Relaxed structures from a DFT study of interstitial C near the interface of SiO2 on 4H-SiC(1-100)

They can include metastable forms and reference structures, such as a clean host or a free molecule. Learned potentials proposed many of the starting structures, and made any amorphous part.

A periodic cell (C81H4O69Si112, charge -2), relaxed in r2SCAN:
266
Lattice="12.3112 0 0 0 10.0772 0 -0.1149 0.7693 25.09" pbc="T T T"
Si 4.501 5.284 0.241
Si 7.588 5.269 0.218
C 10.615 7.085 0.248
C 1.419 7.192 0.231
C 4.53 7.177 0.241
H 2.988 10.023 0.181
Si 10.67 5.185 0.293
Si 1.433 5.304 0.305
C 7.595 7.067 0.323
Si 6.042 2.688 1.123
Si 2.976 2.792 1.132
C 6.035 4.571 1.07
C 9.121 4.576 1.143
C 12.234 4.571 1.146
Si 6.127 7.737 1.114
Si 9.06 7.748 1.111
Si 12.176 7.777 1.122
Si 9.135 2.736 1.224
Si 12.232 2.679 1.156
C 2.975 4.681 1.203
Si 2.987 7.769 1.152
C 2.985 9.64 1.211
C 6.104 9.642 1.193
C 9.141 9.667 1.184
C 12.17 9.658 1.188
Si 1.436 0.209 2.039
Si 4.543 0.206 2.035
C 1.466 2.106 2.033
C 4.497 2.107 2.017
Si 7.614 0.199 2.087
Si 10.659 0.198 2.098
C 7.583 2.1 2.064
C 10.691 2.1 2.08
Si 6.064 5.236 2.885
Si 12.223 5.224 2.93
Si 9.139 5.251 2.907
C 6.055 7.129 2.935
C 9.162 7.141 2.937
C 12.212 7.124 2.908
C 2.986 7.151 2.942
Si 2.991 5.263 2.96
Si 1.458 2.724 3.819
Si 4.52 2.724 3.802
Si 7.603 2.726 3.822
Si 10.692 2.725 3.836
C 1.452 4.614 3.844
C 4.533 4.611 3.82
C 7.605 4.612 3.808
C 10.683 4.612 3.824
Si 7.613 7.745 3.809
Si 1.443 7.762 3.813
Si 4.539 7.763 3.818
Si 10.683 7.751 3.823
C 1.444 9.652 3.825
C 4.537 9.654 3.825
C 7.62 9.64 3.854
C 10.688 9.64 3.861
Si 2.994 0.199 4.705
Si 6.077 0.2 4.711
Si 9.155 0.197 4.736
Si 12.228 0.202 4.726
C 2.99 2.096 4.709
C 6.065 2.096 4.698
C 9.151 2.096 4.724
C 12.231 2.099 4.721
Si 1.458 5.242 5.617
Si 4.545 5.242 5.591
Si 7.622 5.242 5.585
Si 10.698 5.244 5.597
C 1.46 7.137 5.609
C 4.543 7.138 5.607
C 7.631 7.134 5.602
C 10.707 7.134 5.612
Si 2.997 2.721 6.477
Si 6.083 2.719 6.462
Si 9.166 2.722 6.495
Si 12.234 2.723 6.49
C 3.009 4.611 6.504
C 6.083 4.607 6.474
C 9.167 4.611 6.492
C 12.228 4.612 6.509
Si 3.009 7.758 6.494
Si 6.096 7.76 6.48
Si 9.17 7.759 6.496
Si 12.237 7.76 6.506
C 3.002 9.647 6.491
C 6.093 9.648 6.491
C 9.174 9.648 6.514
C 12.24 9.647 6.507
C 4.547 2.093 7.339
C 1.454 2.094 7.373
C 7.623 2.094 7.366
C 10.709 2.103 7.409
Si 1.466 10.275 7.383
Si 4.551 10.273 7.36
Si 7.635 10.275 7.38
Si 10.713 10.28 7.404
Si 6.095 5.241 8.239
Si 3.025 5.239 8.286
Si 9.183 5.244 8.268
Si 12.233 5.243 8.287
C 3.03 7.132 8.285
C 6.12 7.132 8.257
C 9.186 7.137 8.282
C 12.245 7.134 8.299
Si 1.458 2.712 9.139
Si 4.563 2.719 9.091
Si 7.634 2.721 9.131
C 7.63 4.611 9.111
Si 4.6 7.748 9.148
C 4.572 9.632 9.134
Si 10.722 2.728 9.196
C 1.464 4.602 9.16
C 4.584 4.608 9.177
C 10.704 4.62 9.222
Si 1.486 7.759 9.16
Si 7.652 7.764 9.164
Si 10.707 7.765 9.193
C 1.475 9.644 9.17
C 7.657 9.648 9.162
C 10.734 9.654 9.193
C 3.023 2.061 9.928
C 6.082 2.086 9.975
C 9.169 2.093 10.035
Si 3.035 10.242 10.02
Si 6.109 10.277 10.01
C -0.042 2.113 10.127
Si -0.04 10.286 10.103
Si 9.195 10.288 10.064
Si 1.472 5.249 10.922
Si 7.635 5.251 10.856
C 1.506 7.14 10.943
C 4.659 7.128 10.941
Si 4.637 5.234 10.986
Si 10.708 5.272 11.024
C 7.672 7.149 10.961
C 10.701 7.165 11.011
Si 3.022 2.711 11.623
Si 6.051 2.693 11.725
Si 9.195 2.698 11.801
C 3.024 4.598 11.751
C 9.114 4.575 11.78
Si 3.103 7.71 11.777
Si -0.038 7.779 11.823
C 3.067 9.58 11.807
C 6.13 9.686 11.783
Si -0.028 2.767 11.941
C 6.198 4.569 11.881
C -0.052 4.662 11.935
Si 6.169 7.815 11.863
Si 9.17 7.832 11.899
C -0.019 9.641 11.909
C 9.218 9.708 11.862
C 4.502 2.1 12.601
C 7.59 2.13 12.64
C 1.602 2.063 12.672
C 10.72 2.103 12.732
Si 1.572 10.236 12.715
Si 4.585 10.286 12.664
Si 7.641 10.343 12.686
Si 10.766 10.306 12.813
O 8.703 4.959 13.155
O 3.286 6.93 13.226
O 12.239 7.116 13.327
Si 7.164 4.464 13.542
Si 2.998 5.34 13.452
O 6.397 7.521 13.504
O 8.982 7.585 13.54
Si 0.092 5.516 13.613
H 10.649 2.497 13.755
O 7.305 2.85 13.899
O 2.12 2.546 13.974
Si 3.768 2.782 14.139
H 4.625 9.836 14.071
O 1.573 5.262 14.2
O 7.615 9.75 14.212
O 4.018 4.411 14.329
O 1.788 9.763 14.26
Si 7.675 8.122 14.383
O 10.891 9.864 14.393
O 11.412 5.077 14.804
O 6.731 5.135 14.915
O 4.239 2.059 15.481
O 2.91 7.725 15.667
Si 1.863 8.979 15.674
O 0.335 8.5 15.949
Si 11.293 9.405 15.903
O 7.709 7.878 15.988
O 11.15 3.068 16.44
Si 11.438 4.662 16.366
Si 6.232 5.107 16.451
O 5.151 6.32 16.535
O 10.073 8.626 16.573
O 11.639 0.594 16.839
Si 4.054 7.461 16.802
O 2.393 9.999 16.832
Si 4.321 2.779 16.928
O 5.646 3.682 16.954
O 3.139 3.873 17.101
O 0.58 4.915 17.09
O 10.239 5.426 17.101
O 4.741 8.935 17.086
O 7.545 5.218 17.346
Si 8.639 8.37 17.283
Si 11.881 2.035 17.452
O 1.141 2.411 17.574
Si 1.685 3.929 17.786
Si 3.73 10.049 17.772
O 4.278 1.497 17.931
Si 8.941 5.542 18.065
O 3.185 7.071 18.123
O 8.073 9.674 18.085
O 8.814 7.142 18.348
O 11.35 2.283 18.948
O 1.949 4.333 19.323
O 9.131 4.487 19.279
O 3.428 9.441 19.253
O 10.231 9.916 19.378
Si 3.497 7.827 19.527
O 8.38 1.877 19.633
Si 8.619 10.264 19.559
O 0.231 8.38 19.887
O 4.933 7.289 19.97
Si 8.884 3.269 20.364
Si 11.341 9.368 20.408
Si 11.59 2.197 20.553
O 2.491 7.389 20.677
Si 1.387 4.418 20.839
O 6.633 8.973 20.757
O 0.513 5.792 20.944
C 7.99 9.215 20.888
O 11.959 0.682 20.997
Si 0.916 7.369 20.991
O 0.472 3.125 21.081
O 10.233 2.816 21.156
Si 5.914 7.599 21.208
O 6.808 6.284 21.376
O 8.029 4.014 21.545
O 10.695 8.364 21.456
O 2.605 4.276 21.921
O 8.377 9.025 22.236
Si 7.882 5.473 22.269
O 9.217 6.414 22.282
O 0.715 7.918 22.49
Si 9.595 7.976 22.547
O 5.099 7.861 22.566
O 2.897 9.091 23.224
Si 2.774 4.547 23.509
Si 1.367 8.818 23.651
Si 4.424 8.804 23.668
O 0.679 10.306 23.685
O 5.096 10.298 23.654
O 7.427 5.321 23.81
O 4.117 5.422 23.819
O 7.62 0.914 23.893
O 10.442 0.905 23.865
O 1.458 5.437 23.89
O 10.39 8.255 23.94
H 10.635 5.477 23.992
Si 6.142 1.046 24.571
Si 11.916 1.062 24.564
Si 9.032 1.225 24.616
O 2.822 3.277 24.567
O 5.859 2.659 24.756
O 12.169 2.679 24.767
O 9.056 2.85 24.822

A periodic cell (C81H4O69Si112, charge -2), relaxed in r2SCAN:
266
Lattice="12.3112 0 0 0 10.0772 0 -0.1149 0.7693 25.09" pbc="T T T"
Si 7.59 5.184 0.144
Si 4.498 5.285 0.202
C 1.429 7.181 0.225
C 4.556 7.182 0.211
H 3.001 10.018 0.173
Si 10.689 5.161 0.324
Si 1.436 5.294 0.293
C 10.66 7.048 0.304
C 7.587 7.098 0.262
C 6.045 4.571 1.048
Si 6.05 2.687 1.131
Si 2.984 2.787 1.123
C 9.106 4.567 1.138
Si 3.001 7.762 1.125
Si 9.138 7.779 1.126
Si 12.208 7.761 1.14
Si 9.144 2.723 1.23
Si 12.247 2.664 1.155
C 12.251 4.549 1.157
C 2.986 4.677 1.19
Si 6.066 7.754 1.175
C 2.997 9.634 1.203
C 6.121 9.644 1.181
C 12.184 9.645 1.184
C 9.148 9.677 1.163
Si 1.448 0.199 2.032
Si 4.549 0.205 2.025
C 1.48 2.094 2.03
C 4.503 2.105 2.014
Si 7.622 0.196 2.084
Si 10.675 0.196 2.086
C 7.592 2.092 2.066
C 10.701 2.093 2.079
Si 6.068 5.213 2.88
Si 9.136 5.229 2.906
Si 12.236 5.208 2.931
Si 2.997 5.255 2.947
C 2.996 7.142 2.927
C 6.07 7.11 2.941
C 9.145 7.126 2.914
C 12.227 7.109 2.92
Si 1.467 2.713 3.812
Si 4.525 2.713 3.799
Si 7.61 2.712 3.823
Si 10.7 2.715 3.833
C 1.464 4.602 3.841
C 4.539 4.6 3.81
C 7.607 4.599 3.807
C 10.685 4.602 3.814
Si 7.619 7.741 3.817
Si 10.69 7.739 3.811
Si 1.457 7.751 3.812
Si 4.537 7.753 3.815
C 1.452 9.641 3.819
C 4.547 9.643 3.815
C 7.627 9.63 3.849
C 10.691 9.628 3.848
Si 3.002 0.188 4.699
Si 6.082 0.191 4.706
Si 9.164 0.186 4.731
Si 12.234 0.191 4.717
C 2.996 2.084 4.705
C 6.07 2.085 4.694
C 9.159 2.085 4.72
C 12.238 2.088 4.715
Si 1.467 5.232 5.611
Si 4.549 5.231 5.584
Si 7.627 5.231 5.583
Si 10.701 5.233 5.588
C 1.47 7.126 5.605
C 4.551 7.126 5.599
C 7.637 7.122 5.598
C 10.708 7.123 5.598
Si 3.002 2.709 6.474
Si 6.087 2.708 6.458
Si 9.173 2.711 6.491
Si 12.239 2.712 6.484
C 3.014 4.599 6.498
C 6.086 4.596 6.467
C 9.172 4.599 6.484
C 12.233 4.601 6.499
Si 3.015 7.747 6.49
Si 6.101 7.748 6.477
Si 9.176 7.749 6.489
Si 12.244 7.748 6.496
C 3.009 9.635 6.484
C 6.098 9.636 6.484
C 9.182 9.637 6.506
C 12.245 9.635 6.498
C 4.551 2.081 7.331
C 1.457 2.083 7.365
C 7.628 2.082 7.356
C 10.715 2.092 7.402
Si 1.472 10.264 7.377
Si 4.555 10.263 7.353
Si 7.641 10.264 7.372
Si 10.719 10.271 7.397
Si 6.098 5.228 8.234
C 6.121 7.119 8.25
Si 3.027 5.224 8.283
Si 9.187 5.23 8.262
Si 12.238 5.23 8.281
C 3.034 7.12 8.28
C 9.191 7.124 8.271
C 12.249 7.122 8.287
Si 1.46 2.701 9.132
Si 4.565 2.708 9.082
Si 7.639 2.71 9.12
C 7.634 4.598 9.099
Si 4.601 7.735 9.147
C 4.574 9.619 9.127
C 7.661 9.636 9.149
Si 10.727 2.716 9.189
C 1.465 4.591 9.155
C 4.587 4.597 9.171
C 10.709 4.608 9.215
Si 1.489 7.747 9.155
Si 7.655 7.752 9.152
Si 10.713 7.752 9.186
C 1.478 9.632 9.161
C 10.739 9.641 9.184
C 3.025 2.051 9.921
C 6.086 2.072 9.96
C 9.172 2.08 10.024
Si 3.038 10.231 10.012
Si 6.111 10.264 9.997
C -0.038 2.1 10.122
Si -0.037 10.273 10.097
Si 9.199 10.275 10.052
Si 7.636 5.237 10.844
Si 1.47 5.238 10.921
C 1.507 7.129 10.937
C 4.655 7.114 10.938
C 7.673 7.135 10.941
Si 4.637 5.221 10.982
Si 10.712 5.258 11.018
C 10.706 7.152 10.997
Si 3.02 2.7 11.618
Si 6.057 2.678 11.71
C 3.022 4.591 11.749
Si 9.198 2.683 11.792
C 9.115 4.56 11.768
Si 3.101 7.701 11.78
Si -0.037 7.768 11.816
Si 6.169 7.803 11.841
C 3.069 9.57 11.797
C 6.133 9.675 11.767
C 9.22 9.695 11.846
Si -0.025 2.753 11.943
C -0.054 4.65 11.937
C 6.2 4.551 11.862
Si 9.172 7.818 11.876
C -0.015 9.629 11.901
C 4.507 2.091 12.581
C 7.593 2.114 12.629
C 1.608 2.045 12.676
C 10.72 2.088 12.725
Si 1.579 10.214 12.723
Si 4.588 10.277 12.654
Si 7.644 10.325 12.677
Si 10.766 10.29 12.806
O 8.702 4.938 13.142
O 3.267 6.937 13.241
O 12.236 7.108 13.318
Si 7.16 4.447 13.523
Si 2.99 5.34 13.456
O 6.393 7.498 13.47
O 8.983 7.559 13.507
Si 0.081 5.511 13.62
H 10.644 2.481 13.749
O 7.303 2.833 13.884
O 2.137 2.528 13.971
Si 3.786 2.781 14.122
H 4.631 9.826 14.059
O 1.564 5.247 14.198
O 1.806 9.696 14.248
O 7.617 9.717 14.193
O 4.023 4.411 14.308
Si 7.672 8.086 14.35
O 10.878 9.835 14.378
O 11.39 5.1 14.811
O 6.697 5.132 14.869
O 4.292 2.084 15.459
Si 1.858 8.987 15.713
O 2.872 7.715 15.84
O 7.708 7.802 15.937
Si 11.263 9.38 15.898
O 0.324 8.514 15.962
O 11.11 3.058 16.387
Si 11.393 4.655 16.37
Si 6.201 5.178 16.407
O 5.187 6.436 16.45
O 10.06 8.558 16.544
O 11.544 0.578 16.835
O 2.367 10.09 16.796
Si 4.279 2.851 16.89
Si 4.123 7.555 16.898
O 5.561 3.8 16.955
O 3.025 3.869 16.986
O 4.733 9.081 17.041
O 0.52 4.901 17.115
O 10.203 5.4 17.133
Si 8.612 8.319 17.234
O 7.529 5.239 17.27
Si 11.785 2.023 17.438
O 1.041 2.389 17.613
Si 3.701 10.161 17.749
Si 1.626 3.895 17.775
O 4.242 1.609 17.919
O 7.994 9.655 17.922
Si 8.881 5.511 18.069
O 3.541 7.148 18.345
O 8.775 7.125 18.346
O 11.17 2.256 18.901
O 8.983 4.367 19.214
O 3.394 9.62 19.232
O 1.973 4.26 19.304
O 9.914 9.829 19.491
Si 8.294 10.173 19.484
O 8.116 1.76 19.727
Si 3.786 8.081 19.687
O -0.002 8.362 20.002
O 5.313 8 20.088
Si 8.687 3.201 20.353
Si 11.436 2.215 20.505
O 7.389 9.3 20.469
Si 11.097 9.367 20.505
O 2.572 7.627 20.669
Si 1.363 4.402 20.798
O 11.801 0.701 20.948
O 0.663 5.862 20.875
O 0.301 3.204 20.987
Si 0.992 7.456 20.953
O 10.057 2.768 21.119
O 6.954 6.437 21.131
Si 6.521 8.065 21.372
O 7.862 4.021 21.494
O 10.328 8.576 21.628
O 2.537 4.178 21.922
Si 7.889 5.558 22.12
O 9.403 6.213 22.181
O 5.189 8.104 22.435
O 0.704 7.939 22.47
Si 9.462 7.8 22.733
C 7.741 8.272 22.888
O 2.91 9.075 23.252
Si 2.753 4.519 23.487
Si 1.377 8.813 23.635
Si 4.479 8.863 23.616
O 7.392 5.407 23.701
O 0.698 10.309 23.679
O 5.006 10.429 23.686
O 7.628 0.992 23.847
O 4.089 5.42 23.788
O 10.451 0.886 23.863
O 1.444 5.415 23.885
H 10.628 5.466 24.022
O 10.518 8.126 23.985
O 7.092 8.514 24.113
Si 6.15 1.075 24.548
Si 11.929 1.048 24.555
Si 9.041 1.245 24.585
O 2.826 3.266 24.566
O 5.884 2.686 24.766
O 12.173 2.665 24.768
O 9.085 2.865 24.821

A periodic cell (C81H4O69Si112, charge -1, net moment 1 μB), relaxed in r2SCAN:
266
Lattice="12.3112 0 0 0 10.0772 0 -0.1149 0.7693 25.09" pbc="T T T"
C 4.607 7.193 0.106
Si 7.641 5.195 0.185
Si 4.535 5.288 0.16
C 7.734 7.102 0.177
C 1.455 7.18 0.235
H 3.026 10.032 0.161
Si 1.47 5.295 0.295
Si 10.735 5.147 0.359
C 10.738 7.033 0.36
C 6.077 4.583 1.041
Si 6.16 7.77 1.028
Si 6.088 2.701 1.121
Si 3.021 2.79 1.111
Si 3.05 7.767 1.083
Si 9.19 7.771 1.144
C 6.152 9.66 1.143
Si 9.175 2.714 1.23
Si 12.282 2.658 1.158
C 12.296 4.539 1.17
C 9.15 4.556 1.152
C 3.03 4.683 1.171
Si 12.263 7.762 1.185
C 3.031 9.637 1.186
C 12.214 9.646 1.195
C 9.18 9.67 1.179
Si 1.488 0.199 2.027
Si 4.583 0.208 2.005
C 1.52 2.093 2.023
C 4.543 2.109 1.998
Si 7.648 0.196 2.076
Si 10.707 0.195 2.096
C 7.621 2.094 2.062
C 10.733 2.091 2.079
C 6.134 7.126 2.845
Si 6.107 5.228 2.858
Si 9.178 5.229 2.915
Si 12.28 5.209 2.941
Si 3.042 5.26 2.93
C 3.049 7.147 2.896
C 9.204 7.124 2.923
C 12.279 7.109 2.946
Si 1.509 2.713 3.805
Si 4.565 2.717 3.785
Si 7.643 2.716 3.818
Si 10.736 2.713 3.832
C 1.51 4.603 3.834
C 4.581 4.607 3.796
C 7.64 4.604 3.798
C 10.726 4.6 3.818
Si 7.658 7.743 3.788
Si 10.737 7.74 3.824
Si 1.512 7.753 3.809
Si 4.597 7.758 3.765
C 1.494 9.642 3.814
C 4.588 9.648 3.795
C 7.659 9.632 3.838
C 10.728 9.629 3.854
Si 3.043 0.19 4.687
Si 6.117 0.193 4.697
Si 9.194 0.188 4.726
Si 12.275 0.19 4.714
C 3.039 2.087 4.694
C 6.105 2.088 4.686
C 9.192 2.087 4.714
C 12.278 2.088 4.707
Si 1.505 5.232 5.605
Si 4.586 5.233 5.57
Si 7.655 5.233 5.576
Si 10.735 5.232 5.59
C 1.511 7.127 5.599
C 4.594 7.13 5.563
C 7.666 7.125 5.577
C 10.742 7.123 5.604
Si 3.039 2.71 6.463
Si 6.12 2.71 6.451
Si 9.204 2.711 6.484
Si 12.274 2.712 6.477
C 3.051 4.601 6.489
C 6.117 4.598 6.459
C 9.202 4.601 6.478
C 12.268 4.602 6.494
Si 3.057 7.747 6.473
Si 9.204 7.749 6.481
Si 12.278 7.747 6.492
Si 6.131 7.75 6.46
C 3.043 9.636 6.473
C 6.127 9.638 6.475
C 9.209 9.637 6.5
C 12.278 9.635 6.494
C 4.585 2.082 7.323
C 7.66 2.084 7.349
Si 4.586 10.264 7.348
C 1.494 2.084 7.356
C 10.748 2.093 7.393
Si 1.504 10.266 7.369
Si 7.668 10.267 7.366
Si 10.749 10.27 7.391
Si 6.122 5.228 8.226
C 6.146 7.121 8.237
Si 3.055 5.226 8.274
Si 9.209 5.232 8.256
Si 12.264 5.23 8.275
C -0.036 7.123 8.282
C 3.063 7.121 8.265
C 9.212 7.126 8.263
Si 1.488 2.701 9.124
Si 4.593 2.707 9.075
Si 7.664 2.71 9.116
C 1.491 4.592 9.147
C 7.657 4.598 9.092
Si 1.516 7.746 9.148
Si 4.624 7.735 9.137
Si 7.677 7.751 9.147
C 4.597 9.619 9.12
C 7.682 9.636 9.142
Si 10.753 2.716 9.182
C 4.61 4.597 9.163
C 10.73 4.608 9.206
Si 10.733 7.752 9.18
C 1.503 9.633 9.154
C 10.76 9.641 9.175
C 3.052 2.05 9.911
C 6.111 2.072 9.954
C 9.198 2.08 10.017
Si 3.061 10.229 10.009
Si 6.131 10.265 9.992
Si 9.22 10.274 10.046
C -0.013 2.101 10.11
Si -0.018 10.274 10.088
Si 7.653 5.236 10.839
Si 1.489 5.237 10.915
C 1.524 7.129 10.928
C 4.671 7.115 10.927
C 7.686 7.134 10.935
Si 4.653 5.221 10.976
Si 10.726 5.259 11.013
C 10.718 7.153 10.992
Si 3.04 2.7 11.609
Si 6.074 2.677 11.706
C 3.039 4.589 11.741
Si 9.216 2.684 11.789
C 9.13 4.561 11.765
Si 3.117 7.699 11.773
Si -0.022 7.767 11.809
Si 6.181 7.802 11.834
C 3.079 9.569 11.796
C 6.145 9.675 11.76
C 9.229 9.694 11.839
Si -0.009 2.755 11.931
C 6.215 4.55 11.852
C -0.038 4.651 11.927
Si 9.181 7.817 11.877
C -0.008 9.629 11.891
C 4.523 2.089 12.578
C 7.61 2.114 12.624
C 1.621 2.048 12.656
C 10.739 2.087 12.718
Si 1.581 10.218 12.711
Si 4.6 10.276 12.651
Si 7.655 10.325 12.674
Si 10.771 10.29 12.801
O 8.712 4.942 13.137
O 3.289 6.928 13.227
O -0.06 7.108 13.311
Si 3.002 5.335 13.449
Si 7.17 4.447 13.516
O 6.394 7.498 13.463
O 8.981 7.561 13.509
Si 0.092 5.511 13.615
H 10.666 2.481 13.742
O 7.318 2.833 13.877
O 2.14 2.529 13.952
Si 3.788 2.775 14.117
H 4.638 9.823 14.055
O 1.574 5.245 14.191
O 1.76 9.724 14.247
O 7.618 9.719 14.19
O 4.027 4.403 14.308
Si 7.667 8.088 14.35
O 10.843 9.826 14.373
O 11.394 5.102 14.802
O 6.685 5.126 14.857
O 4.26 2.064 15.459
Si 1.801 8.988 15.695
O 2.822 7.72 15.753
O 7.673 7.809 15.941
Si 11.212 9.39 15.901
O 0.268 8.51 15.957
O 11.081 3.067 16.392
Si 11.371 4.662 16.361
Si 6.153 5.163 16.383
O 5.122 6.408 16.416
O 9.986 8.629 16.588
O 11.527 0.59 16.822
Si 4.048 7.53 16.826
O 2.318 10.061 16.808
Si 4.247 2.827 16.891
O 5.53 3.779 16.941
O 2.994 3.843 17.01
O 4.684 9.041 17.009
O 0.492 4.906 17.119
O 10.164 5.403 17.11
O 7.472 5.252 17.259
Si 8.542 8.323 17.262
Si 11.743 2.027 17.445
O 0.991 2.397 17.663
Si 3.672 10.128 17.733
Si 1.591 3.9 17.792
O 4.22 1.573 17.911
Si 8.838 5.501 18.038
O 7.845 9.604 18.003
O 3.369 7.123 18.233
O 8.733 7.11 18.354
O 11.087 2.218 18.899
O 8.92 4.339 19.176
O 3.398 9.576 19.224
O 1.924 4.285 19.321
Si 8.137 10.153 19.549
Si 3.664 7.995 19.596
O 9.742 9.787 19.573
O 7.992 1.746 19.792
O 5.231 7.756 19.885
O 12.038 8.264 20.156
Si 8.62 3.206 20.34
Si 11.364 2.199 20.501
O 2.417 7.588 20.556
O 7.2 9.303 20.577
Si 10.911 9.369 20.618
Si 1.306 4.372 20.814
O 0.559 5.807 20.937
O 11.691 0.682 20.962
O 0.255 3.157 20.977
Si 0.87 7.405 20.981
O 9.986 2.778 21.109
Si 6.221 8.082 21.245
O 6.901 6.575 21.342
O 7.824 4.097 21.465
O 10.024 8.816 21.823
O 2.498 4.154 21.921
O 4.806 8.331 22.089
Si 7.862 5.579 22.173
O 9.337 6.324 22.238
O 0.709 7.911 22.5
Si 9.521 7.809 22.952
O 6.864 8.478 23.057
O 2.853 9.197 23.316
Si 2.759 4.509 23.476
Si 4.435 8.94 23.523
O 7.424 5.393 23.744
Si 1.342 8.823 23.656
O 0.645 10.302 23.658
O 5.018 10.476 23.659
O 4.112 5.404 23.753
C 7.921 8.205 23.804
O 7.642 0.944 23.854
O 10.45 0.874 23.877
O 1.466 5.418 23.887
H 10.657 5.47 24.049
O 10.739 8.063 24.028
Si 6.159 1.116 24.529
Si 11.925 1.049 24.567
Si 9.049 1.228 24.605
O 2.848 3.26 24.557
O 5.93 2.726 24.739
O 12.181 2.665 24.77
O 9.084 2.85 24.821
